DFT results

We ran MACE-MPA-0+D3(BJ) (machine-learned potential) on an isolated sheet of ordered In0.5Ga0.5Se (P-3m1) (1 layer) and found that its cleavage energy is 0.31 J/m².
We ran HSEsol on the (100) face of Cu1 Li1 O2 (C2/m) (7.5 Å film) (remark: doubtful: the step to a band edge, which was taken from another method's bands, may not hold here) and found that its conduction band minimum below the vacuum level is 5.46 eV.
When the (010) face of Pb6 S5 Se1 (C2/m) (12.6 Å film) is calculated with PBE (remark: doubtful: it includes the strain energy of another functional's geometry), the surface energy per unit area is 0.40 J/m².
We ran LDA on a sheet of Ga6TeSe5 (remark: doubtful) and found that its ionization energy is 5.78 eV.
We ran PW91 on Co3Ni2Cu (P-3m1) and found that its density of states within about 0.4 eV of the Fermi energy is 1.139 states/eV per atom, its spin polarisation near the Fermi level is -61.04 % and its maximum site-projected spin moment is 1.665 μB.
In the lab, the (110) surface of Cu (Fm-3m) shows a work function of 4.7 eV (fcc, (110) face). When the (110) face of Cu (copper) (7.5 Å film) is calculated with PBE, the WF is 4.12 eV.
We ran MACE-MPA-0 (machine-learned potential) on ordered Li2Se0.75S0.25 (Pm-3m) and found that its transverse sound velocity vt of the polycrystalline aggregate is 3.302 km s⁻¹ and its Debye temperature derived from elastic moduli is 415.1 K.
We ran r2SCAN on a neutral H_i center in FeB-type titanium monosilicide (Pnma) (32-atom cell) and found that its density of states within about 0.4 eV of the Fermi energy is 0.372 states/eV per atom.
We ran PBE on the (11-20) face of K4 P2 Zn1 (R-3m) (5.7 Å film) and found that its calculated direct band gap is 0.536 eV.
When Bi1 Sb1 Sn1 Te4 (R3m) is calculated with LDA, the frequency of the lowest Γ-point optical mode (negative values denote imaginary frequencies) is 35.90 cm-1.
When the (11-20) face of CuPt-ordered In0.5Ga0.5As (8.4 Å film) is calculated with LDA, the conduction band minimum below the vacuum level is 4.00 eV.
We ran PET-OMAD-S (machine-learned potential) on a neutral S vacancy (site 1 of 4) in MgZn3S4 (P3m1) (under +1% of biaxial strain in the (0001) plane, 32-atom cell, from the pure elements) and found that its formation energy E_f is 3.74 eV.